HSE06 hybrid DFT predicts that an N dangling bond backed by two Al and one Ga, with the N replaced by S, near the SiO$_{2}$/polar Al$_{0.25}$Ga$_{0.75}$N interfaces (depth 1.0 Å in the Al$_{0.25}$Ga$_{0.75}$N, N-polar (000-1) face against SiO$_{2}$, interface 2) (remark: one site in one model; this method missed its lab check) has an A$_{iso}$(33S) of the atom with the highest spin population, q = +1 of 128.8 MHz. HSE06 hybrid DFT predicts that a Si dangling bond with N_3 back-bonding and an added S, near the Si$_{3}$N$_{4}$/GaN interface on the polar faces (1.0 Å into amorphous Si$_{3}$N$_{4}$ from interface 2 (N face, (000-1), of GaN)) (remark: one site in one model; this method missed its lab check) has an A$_{iso}$(33S) of the atom with the highest spin population, q = 0 of 38.9 MHz.